Formula	Case	Method	Remark	Binding energy of H relative to a free H atom (positive if bound), charge state +2 before and after binding [eV]
V_O with added H near the a-HfO₂/a-Al₂O₃ interface	in the amorphous Al₂O₃, 0.1 Å away from interface 1	DFT (r2SCAN)	one site in one model; the defect moves or rebonds away from this site; a lower structure may be missing; the passivant doesn't stay bonded at the defect; a nearby site is lower; a lower state of another sort isn't counted; includes a wider rearrangement of the stack; not checked against measurements	-0.16